Simulation summary

| Compound | Space group | System | Theory | Remark | Result |
|---|---|---|---|---|---|
| Ti4TaAl5 | P4/mmm, no. 123 | (101) facet, 8.3 Å slab | r2SCAN | - | N(E) within ~0.2 eV of E_F 0.932 states/eV per atom |
| MgCu5 | R32, no. 155 | neutral hydrogen in an interstitial position (H_i), periodic cell with 24 atoms | HSE06 | - | N(E) within ~0.4 eV of E_F 0.218 states/eV per atom |
| MgZnS2 | P-4m2 | In substituting for Mg, 1 in 8 | PET-OMat-S (machine-learned potential) | - | energy of substitution 2.4 eV |
| 2H-MoS2 | P63/mmc, no. 194 | substitutional zinc impurity at the molybdenum site (ZnMo), 1 of 18 replaced | vdW-DF2 | doubtful: the moment doesn't fit the electron count, so bands are partly filled on this k-mesh | theoretical largest energy gap near the Fermi level 0.521 eV; theoretical energy gap between occupied and unoccupied states 0.000 eV |
| LaIrO5 | C2/c, no. 15 | substitutional nitrogen impurity at the oxygen site (NO) (site 1 of 3), with 5% nitrogen | PBEsol | - | N(E) within ~0.4 eV of E_F 0.595 states/eV per atom; spin polarization near the Fermi level 4.56 %; net spin magnetization integrated over the cell 2.755 μB; maximum local spin moment 0.223 μB |
| ordered Hf2.75Ti0.25N4 | Pm, no. 6 | - | PBEsol | doubtful | direction-averaged optical dielectric constant 10.57; direction-averaged n(0) 3.251 |
| Y2PtSi3 | Fmmm | neutral Y vacancy (next to 4 Pt and 8 Si), 24-atom cell | r2SCAN | - | N(E) within ~0.4 eV of E_F 0.304 states/eV per atom |
| CsAuClF2 | C2/m, no. 12 | - | PBEsol | without LO-TO splitting | maximum zone-center phonon frequency (no LO-TO splitting) 582 1/cm |